[PBEsol] PdAg3 [P63/mmc]: phonon-limited resistivity at 300 K = 2.1 μΩ cm
[PBEsol] SrNiZnGe2 [No. 107]: phonon-limited resistivity at 300 K = 23.0 μΩ cm